- SnSe0.1Te0.9 (No. 62), randomly mixed alloy: HSE06 energy gap Eg from the VBM to the CB valley at k ≈ (0, 0.3, 0.24) 0.86 eV, energy gap Eg from the VBM to the CB valley at k ≈ (0, 0.22, 0) 0.92 eV, energy gap Eg from the VBM to the CB valley at k ≈ (0, 0.32, 0) 0.94 eV